Simulation summary

ScInN2 (P-3m1, No. 164), +1.2% uniaxial strain along [0001] by PET-MAD-S 1.6 (machine-learned potential) → volume 12 Å³ per atom
Ruddlesden-Popper dibarium stannate (I4/mmm, No. 139), +3% biaxial strain in the (001) plane, other dimensions held by r2SCAN → calculated band gap 2.9 eV
Mg2ZnS3 (P3m1, No. 156) by HSE06 → calculated smallest direct gap 3.704 eV
Ga2PCl (R3m, No. 160) by PBE → calculated band gap 1.7 eV